{"compound": "amorphous InGaZnO4 of low density (4.75 g/cm³)", "system": "Zn atom (bonded to 4 O; 2.87 Å from the defect) at an O vacancy holding two H (charge +2; as one H on metal and a hydroxyl; the missing O was bonded to 1 In and 3 Zn; nearest metals Zn at 1.9 Å, In at 1.9 Å, Zn at 2.0 Å, Zn at 3.1 Å and Zn at 3.2 Å)", "method": "HSE06 on r²SCAN geometries", "remark": "such values missed their lab check; a learned potential made the glass", "quadrupole coupling C_Q of ⁶⁷Zn [MHz]": -7.2}